Calculated properties

formula & space group & method & result \\
\hline
C16H18Se2 & P-1 & r2SCAN+rVV10 & ΔEf -0.05 eV atom⁻¹ \\
TiNiSi-type MnCoGe & - & r²SCAN & germanium 4p occupation number per atom 3.3; germanium 4p band centre (filled states only, Fermi level at zero) -4.19 eV \\